Simulation summary

crystal & system & method & remark & product-state length of the new Cl-Hf bond [Å] \\
\hline
amorphous HfO$_{2}$ with 6.7×10¹⁴ F atoms/cm² & ligand transfer F* + SiCl4 → Cl* + SiFCl3, which hands Cl to a top Hf atom (originally bonded to 5 F and 1 O), 1.19 nm^2 surface supercell & r2SCAN+rVV10 & one patch of a glass that a learned potential made; the surface is metastable, as it has a lower form & 2.35 \\
amorphous form of HfF$_{4}$ & ligand transfer F* + SiCl4 → Cl* + SiFCl3, which hands Cl to a top Hf atom (originally bonded to 6 F), 1.39 nm^2 surface supercell & r2SCAN+rVV10 & one site of one small amorphous model & 2.32 \\